Calculated properties

With r2SCAN+rVV10, we obtain for the reaction Ru(dmbd)(CO)3 → Ru(dmbd)(CO)2* + CO (Ru(dmbd)(CO)3 = tricarbonyl(2,3-dimethylbutadiene)ruthenium) on non-crystalline Al2O3 with an areal fluorine density of 7.2 atoms nm⁻² (1.11 nm² supercell) (remark: one patch of a glass that a learned potential made; the slab has a lower form) a newly formed Ru-F bond length in the product of 2.31 Å.
Calculations on the reaction Mo(cht)(CO)3 → C10H7MoO3* + H* (by C-H scission, on the surface's metal atoms; Mo(cht)(CO)3 = tricarbonyl(cycloheptatriene)molybdenum) at a full inhibitor layer of ethanol (bound by EtOH → C2H5O* + ½ H2; 6.7 per nm²) on bare TiN(100) surface (surface cell area 1.78 nm², p = 10 Pa) with transition-state theory on r2SCAN+rVV10 (remark: not checked against measurements; from a constrained structure, not a true saddle; its electronic state is in doubt; other bonds change too; the final products' energy is unknown; with estimated vibrations) yield a log10 of the net rate per site in s⁻¹ at 150 °C, for this reaction in the absence of competing ones of -31.8, a log10 of the net rate per site in s⁻¹ at 250 °C, for this reaction in the absence of competing ones of -26.3 and a log10 of the net rate per site in s⁻¹ at 350 °C, for this reaction in the absence of competing ones of -22.6.